a-InGaZnO₄ (cooling rate 3 K/ps), O atom (neighbours Zn at 1.98 Å (which has 4 O), In at 2.03 Å (4 O), In at 2.13 Å (6 O); 2.42 Å from the defect) at an O vacancy (charge +2; the missing O was bonded to 1 In, 1 Ga and 2 Zn; nearest metals Zn at 2.1 Å, Zn at 2.3 Å, In at 2.5 Å, Zn at 3.0 Å and Ga at 3.1 Å)
functional: LAK on r2SCAN geometries
remark: such values missed their lab check; a learned potential made the glass; includes a lasting rearrangement of the glass; the sign means little, as η is near 1
C_Q(¹⁷O): -3.34 MHz
asymmetry parameter of the nuclear quadrupole interaction: 0.89